Computed values

Na2NiSiO4 (No. 7)
functional: r²SCAN+U
theoretical band gap: 3.30 eV

LuWO4Cl (No. 2)
functional: HSE06
theoretical band gap: 4.79 eV

Ca4Ta2O9 (No. 143)
functional: HSE06
theoretical band gap: 5.61 eV

Ra2MgMoO6 (No. 186)
functional: r2SCAN
theoretical band gap: 2.77 eV

ScTaAl4 (F-43m)
functional: r2SCAN
theoretical band gap: 0.00 eV

CaSn2P2 (No. 194)
functional: HSE06
theoretical band gap: 0.65 eV

GaAlCl6 (No. 8)
functional: r²SCAN+D4
theoretical band gap: 4.82 eV

olivine-type CaFeSiO4
functional: r²SCAN+U
theoretical band gap: 3.12 eV

NiTeS (No. 4)
functional: r²SCAN+rVV10
theoretical band gap: 0.00 eV

AgMnF3 (No. 62)
functional: r2SCAN
theoretical band gap: 0.93 eV

RbAg(CN)3 (No. 21)
functional: HSE06
theoretical band gap: 3.04 eV

CaHfO3 (R3c)
functional: HSE06
theoretical band gap: 6.41 eV